First-principles data

r2SCAN gives Nb<sub>2</sub>O<sub>13</sub>Se<sub>4</sub> (Pc) a powder SHG coefficient of 1.83 pm/V, a maximum SHG coefficient d for parallel pump and harmonic polarizations of 3.03 pm/V and a nonlinear optical Miller delta δ<sub>M</sub> of 0.056 pm/V.
r2SCAN gives Ti<sub>6</sub>Ba<sub>2</sub>O<sub>11</sub>N<sub>2</sub> (Cm) a powder SHG coefficient of 4.11 pm/V, a maximum SHG coefficient d for parallel pump and harmonic polarizations of 6.60 pm/V and a nonlinear optical Miller delta δ<sub>M</sub> of 0.038 pm/V.
r2SCAN gives ZrMgBa<sub>2</sub>S<sub>5</sub> (Cmc2<sub>1</sub>) a powder SHG coefficient of 2.49 pm/V, a maximum SHG coefficient d for parallel pump and harmonic polarizations of 4.50 pm/V and a nonlinear optical Miller delta δ<sub>M</sub> of 0.025 pm/V.
r2SCAN gives Bi<sub>2</sub>O<sub>5</sub>S (P1) a powder SHG coefficient of 5.97 pm/V, a maximum SHG coefficient d for parallel pump and harmonic polarizations of 10.8 pm/V and a nonlinear optical Miller delta δ<sub>M</sub> of 0.087 pm/V.
r2SCAN gives BeSiSb<sub>2</sub> (I-42d) a powder SHG coefficient of 42.3 pm/V, a maximum SHG coefficient d for parallel pump and harmonic polarizations of 57.8 pm/V and a nonlinear optical Miller delta δ<sub>M</sub> of 0.031 pm/V.
r2SCAN gives Zn<sub>3</sub>MgSe<sub>4</sub> (I-42m) a powder SHG coefficient of 13.3 pm/V, a maximum SHG coefficient d for parallel pump and harmonic polarizations of 18.2 pm/V and a nonlinear optical Miller delta δ<sub>M</sub> of 0.124 pm/V.
r2SCAN gives AsTeSe<sub>2</sub> (P1) a powder SHG coefficient of 47.9 pm/V, a maximum SHG coefficient d for parallel pump and harmonic polarizations of 81.7 pm/V and a nonlinear optical Miller delta δ<sub>M</sub> of 0.133 pm/V.
r2SCAN gives Mg<sub>3</sub>GeTe<sub>4</sub> (I-42m) a powder SHG coefficient of 4.09 pm/V, a maximum SHG coefficient d for parallel pump and harmonic polarizations of 5.59 pm/V and a nonlinear optical Miller delta δ<sub>M</sub> of 0.024 pm/V.
r2SCAN predicts that ZnSrOSe (Cmc2<sub>1</sub>) has a powder SHG coefficient of 1.60 pm/V, a maximum SHG coefficient d for parallel pump and harmonic polarizations of 2.85 pm/V and a nonlinear optical Miller delta δ<sub>M</sub> of 0.034 pm/V.
r2SCAN gives niobium oxytrichloride (P-42<sub>1</sub>m) a powder SHG coefficient of 0.22 pm/V, a maximum SHG coefficient d for parallel pump and harmonic polarizations of 0.30 pm/V and a nonlinear optical Miller delta δ<sub>M</sub> of 0.009 pm/V.
r2SCAN gives Be(OH)2 (P212121) a powder SHG coefficient of 0.34 pm/V, a maximum SHG coefficient d for parallel pump and harmonic polarizations of 0.46 pm/V and a nonlinear optical Miller delta δ<sub>M</sub> of 0.122 pm/V.
r2SCAN gives MoWS<sub>4</sub> (Cmm2) a powder SHG coefficient of 9.31 pm/V, a maximum SHG coefficient d for parallel pump and harmonic polarizations of 15.1 pm/V and a nonlinear optical Miller delta δ<sub>M</sub> of 0.009 pm/V.